First-principles data

## amorphous Si3N4 with 4.3 NH2 and 4.3 NH per nm², reaction Ru(chd)(CO)3 → RuC9H8O3(NH2)* (in which the surface's Si-N bond parts, with what it took from the surface in brackets; Ru(chd)(CO)3 = tricarbonyl(1,3-cyclohexadiene)ruthenium) at a full inhibitor layer of acetic acid (bound by AcOH + NH2* → C2H3O2* + NH3; 4.3 per nm²), less one molecule per cell,, 1.16 nm² cell
r²SCAN+rVV10 results
remark: one patch of a glass that a learned potential made; the slab has a lower form
reacting O-Si distance at the transition state: 2.22 Å
reacting C-N distance at the transition state: 1.49 Å
reacting Si-N distance at the transition state: 1.92 Å